DFT results

1. hydroxylated wurtzite ZnO(0001), with 5.6 bridging OH per nm², surface Zn atom (bonded to 4 O; 1.3 Å below the adsorbate-free surface's top heavy atom; one of 2 alike) beside the adsorbed product of the step O-H* + ZnMe2 → O-ZnMe* + CH4, coverage 0.92 per nm²: r2SCAN ΔSCF on r2SCAN+rVV10 geometries (remark: its lab check passed, but had no case like this; the slab has an unscreened polarization field; the product may have lower forms) core-hole screening contribution to the Zn 2p3/2 BE shift relative to the substrate signal 0.10 eV